Computed values

Q: What does PBEsol give for a (110) slab of Hf$_2$TiNi [P4/mmm] (film 8.8 angstroms in thickness)?
A: The density of states within about 0.2 eV of the Fermi level is 1.170 states/eV per atom.

Task: estimate the HSE06 result for a (100) slab of TiPd$_2$Sn [I4/mmm] (film 8.5 angstroms in thickness).
Answer: density of states within about 0.2 eV of the Fermi level 0.691 states/eV per atom

Q: What does HSE06 give for a thin film exposing the (010) face of Ca$_2$PdAu (around 9 Å in thickness, indices relative to the ordered structure's axes) (remark: doubtful)?
A: The density of states within about 0.2 eV of the Fermi level is 0.420 states/eV per atom.

Task: estimate the r²SCAN result for VAu$_3$ [P4/nmm].
Answer: density of states within about 0.2 eV of the Fermi level 0.659 states/eV per atom

Task: estimate the HSE06 result for RuCoCu$_2$ [P4/mmm].
Answer: density of states within about 0.2 eV of the Fermi level 0.439 states/eV per atom, spin polarisation near the Fermi level -20.89 % and largest spin moment on one atom 2.163 μB

Task: estimate the LDA result for CoSn$_4$ [P4/nbm].
Answer: density of states within about 0.2 eV of the Fermi level 0.442 states/eV per atom

Q: What does PBEsol give for a (001) slab of LaIr$_4$Ge$_6$ [I$\bar{4}$2m] (film 4.5 angstroms in thickness)?
A: The density of states within about 0.2 eV of the Fermi level is 0.459 states/eV per atom.

Task: estimate the HSEsol result for a (100) slab of SrAg$_3$Ga$_2$ [C2/m] (film 14.8 angstroms in thickness).
Answer: density of states within about 0.2 eV of the Fermi level 0.334 states/eV per atom

Q: What does r²SCAN give for a (110) slab of Ti$_2$NbPd [P4/mmm] (film 6.7 angstroms in thickness)?
A: The density of states within about 0.2 eV of the Fermi level is 1.486 states/eV per atom.

Q: What does LDA give for a (100) slab of ZrTiN [Pmn2$_1$] (film 4.7 angstroms in thickness)?
A: The density of states within about 0.2 eV of the Fermi level is 1.004 states/eV per atom.

Task: estimate the HSE12 result for CaPd2Sn [P63/mmc].
Answer: density of states within about 0.2 eV of the Fermi level 0.415 states/eV per atom

Task: estimate the optB88-vdW result for BaGa$_2$Ge$_2$ [Cmcm].
Answer: density of states within about 0.2 eV of the Fermi level 0.158 states/eV per atom